First-principles data

Calculations on the recoil ejection of In from the surface of pristine (110) facet of In0.5Ga0.5As (kick 25° from the outward normal at a random open azimuth to the In atom with 3 In-As bonds to the surface, 0.71 Å below the highest atom, 1.46 nm² cell at 0 K, single trajectory after a 6.46 eV recoil) with r²SCAN molecular dynamics yield a maximum restoring force on the In atom of 2.15 eV/Å, an In height change z − z_0 at the peak restoring force of 1.04 angstrom, an ejection angle from the surface normal as the In clears the surface of 44 degrees, a tangential kinetic energy of the indium atom as it breaks free of the surface of 0.74 eV, an E_kin of the slab at the instant the ejected In clears the surface of 0.69 eV and a displacement of the most displaced slab atom as the indium atom clears the surface of 1.05 angstrom.